Calculated properties

GaAsO3 [R3m, no. 160] by DFT-PBEsol -> enthalpy of formation -1.5 eV per atom
RbNiO6I [P312, no. 149], under an applied pressure of 4.5 GPa by DFT (LDA) -> CBM effective mass 1.80 mₑ